Calculated properties

At the vdW-DF-cx level, Hf6NO [R-3, #148] shows a near-Fermi-level density of states (DOS, window half-width ≈ 0.2 eV) of 0.506 states/eV per atom.